Computed values

tetragonal Sc₃TiCu₄ (P4/mmm, No. 123) by PBEsol => C13 85.06 GPa, C33 153.5 GPa, C44 53.33 GPa, maximum atom-resolved spin moment 0.443 μ_B, isotropic Poisson ratio (VRH) 0.321, polycrystalline longitudinal sound velocity 5.378 km s⁻¹
trigonal Nb₂TiSiC₄ (P3m1, No. 156), +1.6% strain applied along the [11-20] axis by r²SCAN => density of states within about 0.2 eV of the Fermi energy 0.407 states/eV per atom, E_strain 1.599 meV atom⁻¹, uniaxial stress (tension positive) 2.465 GPa
TiPtS2Te2 (P3m1) by r2SCAN+rVV10 => enthalpy of formation -0.9 eV/atom
tetragonal BeAuVO₄ (I-4, No. 82) by LDA (remark: doubtful) => electron band mass 0.99 m_e
α-NaFeO2-type SrHfN₂ (R-3m, No. 166), +1% equibiaxial strain in (0001) by CHGNet 0.3.0 (machine-learned potential) => E_strain 2.556 meV atom⁻¹, direction-averaged in-plane stress σ_ip (positive for tension) 2.875 GPa
hexagonal LaAlSi (P-6m2, No. 187) by LDA (remark: doubtful) => mean carrier speed at the Fermi energy 4.051 10⁵ m/s
orthorhombic YNi₄Si (Cmmm, No. 65) by r2SCAN+rVV10 => density of states within about 0.2 eV of the Fermi energy 0.585 states/eV per atom
Nb2GaC MAX phase (P63/mmc), -0.75% biaxial strain in the (0001) plane by HISS => density of states within about 0.2 eV of the Fermi energy 0.312 states/eV per atom, E_strain 1.639 meV atom⁻¹, direction-averaged in-plane stress σ_ip (positive for tension) -2.736 GPa
monoclinic LuHOSe (P2₁/m, No. 11) by PBEsol => elastic Debye temperature θ_D 266.2 K
cubic ScCuNiSn (F-43m, No. 216), in the ScPtNiSn lattice by PBEsol => magnetic moment per atom 0.0 μ_B/atom
rhombohedral Ca₂Pd₃Si (R-3m, No. 166), +2% equibiaxial strain in (11-20) by HISS => atomic volume 19 Å³ per atom
KScSSe (P3m1) by WC => atomic volume 26 Å³ per atom
tetragonal Sc₂HfGaC (P4/mmm, No. 123) by LDA => enthalpy of formation -0.7 eV/atom
zinc gallate spinel, +1.5% strain applied along the [110] axis by r²SCAN => computed band gap 3.2 eV
Co4Ni (Immm), +2.4% biaxial strain in the (100) plane by r²SCAN => atomic volume 11 Å³ per atom
HP-Bi2O3 (P31c), -1.6% biaxial strain in the (0001) plane by r²SCAN => static relative permittivity 42 [measured: unstrained Bi2O3 (P21/c): static permittivity = 18.2 (298 K, at 2 MHz)]